DFT results

We ran hybrid DFT (HSE06) on the (100) surface of Ba2SrAg (Pnma) (4.2 Å film) and found that its DOS within ~0.2 eV of EF is 0.985 states/eV per atom. When a tin atom occupying an aluminum lattice site in CuAlSSe (Cc) (on 1 of 10 sublattice sites) is calculated with PBEsol0 (remark: doubtful), the computed largest spacing between adjacent energy levels near the Fermi level is 1.217 eV. When a cadmium atom occupying a tantalum lattice site in TaAs (I41md) (on 1 of 18 sublattice sites) is calculated with rev-vdW-DF2 (remark: doubtful: it includes the strain energy of another functional's geometry), the substitution energy E_sub is 3.2 eV. When Nb6Mo5Mn (Immm) is calculated with DFT (PBEsol), the cell volume per atom is 16 Å³/atom. When BeZn2Se2Te (P3m1) is calculated with hybrid DFT (HSE06), the computed smallest direct gap is 2.321 eV. We ran DFT (PBEsol) on AuGaSe2 (P42/m) and found that its cell volume per atom is 29 Å³/atom. When CaLaPd4Ga2 (11-20) (P-6m2) (film 6.5 angstroms in thickness) is calculated with PET-OMAD-S (machine-learned potential), the surface energy γ is 1.0 J/m2. When BaScAu (P4/nmm) is calculated with DFT (r2SCAN), the formation energy is -0.6 eV atom⁻¹. When a neutral vacancy on the molybdenum sublattice in LiYMo3O8 (P3m1) (26-atom host supercell) is calculated with HISS, the computed largest spacing between adjacent energy levels near the Fermi level is 2.166 eV and the computed HOMO-LUMO gap is 2.166 eV. When neutral antisite strontium on the platinum sublattice in SrPt2Cd4 (P42/mnm) (relative to the pure elements, supercell of 28 atoms) is calculated with SevenNet-0 (machine-learned potential), the defect formation enthalpy ΔHf is 1.5 eV. When Cs2GeF2Cl4 (I4/mmm) is calculated with SevenNet-l3i5 (machine-learned potential), the cell volume per atom is 30 Å³/atom. We ran PET-OMat-S (machine-learned potential) on Mo3Co2NiSi3 (P3m1) (remark: without LO-TO splitting) and found that its top zone-centre optical mode is 354 cm^-1. When NiCu3Al3 (11-20) (R3m) (film 6.7 angstroms in thickness) is calculated with DFT (r2SCAN), the surface energy γ is 1.5 J/m2. When Ba6IrPt (11-20) (R-3) (film 11.4 angstroms in thickness) is calculated with DFT (r2SCAN), the surface energy γ is 0.5 J/m2. When Sr4Ni2Pt6Si7Ge (I-42m) is calculated with MACE-MPA-0 (machine-learned potential), the shear modulus (VRH average) is 37.56 GPa, the isotropic Young's modulus in the Voigt–Reuss–Hill (VRH) scheme is 100.4 GPa, the frequency of the highest optical mode at Γ in the computed cell is 305.7 cm^-1, the Sr2NiPt3Si4–Sr2NiPt3Ge4 mixing energy (P-4m2 endmembers as reference) is 0.381 meV atom⁻¹, the polycrystalline Poisson's ratio ν (Hill average) is 0.336 and the polycrystalline longitudinal elastic wave velocity vl is 4.204 km/s. We ran hybrid DFT (HSE06) on MnCo3Al2 (101) (P4/mmm) (film 5.4 angstroms in thickness) (remark: doubtful) and found that its WF is 3.9 eV. When neutral antisite zinc on the magnesium sublattice (site 2 of 3) in ordered Mg0.75Zn0.25O (C2/m) (32-atom host supercell) is calculated with hybrid DFT (HSE06), the computed largest spacing between adjacent energy levels near the Fermi level is 3.934 eV and the computed HOMO-LUMO gap is 3.934 eV. When an indium atom occupying a tantalum lattice site in Ta3Sn (Pm-3n) (on 1 of 24 sublattice sites) is calculated with DFT (r2SCAN), the DOS within ~0.4 eV of EF is 0.727 states/eV per atom. When a germanium atom occupying a carbon lattice site (next to 1 Ti and 3 W) in WTiSiC3 (P3m1) (on 1 of 12 sublattice sites) is calculated with optB86b-vdW, the DOS within ~0.4 eV of EF is 0.339 states/eV per atom. In experiments on bulk HfZr2 (phase not stated), the band gap is 0 eV (a metal, no gap). We ran DFT (r2SCAN) on the (10-10) surface of HfZr2 (P6/mmm) (17.1 Å film) and found that its computed Eg is 0.0 eV. When a neutral vacancy on the gallium sublattice in a sheet of GaSF (48-atom host supercell) is calculated with hybrid DFT (HSE06) (remark: doubtful), the CBM depth below vacuum is 5.9 eV. We ran hybrid DFT (HSE06) on a molybdenum atom occupying a bismuth lattice site in anti-ThCr2Si2-type La2BiO2 (on 1 of 5 sublattice sites) and found that its DOS within ~0.4 eV of EF is 0.039 states/eV per atom, its spin polarization around the Fermi energy is 45.06 %, its total magnetization of the cell is 4 Bohr magnetons and its highest spin magnetic moment among all atomic sites is 3.799 Bohr magnetons. When In2CuAu3Sn3 (11-20) (P3m1) (film 9.2 angstroms in thickness) is calculated with DFT (PBEsol) (remark: doubtful), the DOS within ~0.2 eV of EF is 0.326 states/eV per atom. We ran DFT (r2SCAN) on a gold atom occupying a copper lattice site (next to 5 In and 9 Ni) in Ni5Cu3In4 (P3m1) (on 1 of 9 sublattice sites) and found that its substitution energy E_sub is 0.2 eV. When Co2Ni3Cu2 (Cm) is calculated with BLYP, the DOS within ~0.4 eV of EF is 1.085 states/eV per atom, the spin polarization around the Fermi energy is -61.60 % and the highest spin magnetic moment among all atomic sites is 1.592 Bohr magnetons. We ran WC on a neutral vacancy on the cobalt sublattice in CoAl3 (Cmcm) (24-atom host supercell) and found that its DOS within ~0.4 eV of EF is 0.326 states/eV per atom. When Cd2ZnSeTe2 (100) (I-4m2) (film 11.0 angstroms in thickness) is calculated with HSEsol, the VBM depth below vacuum is 5.8 eV. When WTiO4 (P21212) is calculated with hybrid DFT (HSE06) (remark: doubtful: it includes the strain energy of another functional's geometry), the formation energy is -2.4 eV atom⁻¹. When the (001) surface of BaSO4 (Pnma) (3.6 Å film) is calculated with hybrid DFT (HSE06), the computed Eg is 5.9 eV. We ran r2SCAN+SOC on a silver atom occupying a lead lattice site (site 1 of 3) in MgPb3Sn2S6 (P3m1) (on 1 of 9 sublattice sites) and found that its substitution energy E_sub is 0.9 eV. We ran SevenNet-0 (machine-learned potential) on the (10-10) surface of Pd2AgZn6 (P-62m) (19.2 Å film) and found that its surface energy γ is 1.0 J/m2. When PtAuGa2 (P-3m1) is calculated with MACE-MPA-0 (machine-learned potential), the formation energy is -0.5 eV atom⁻¹.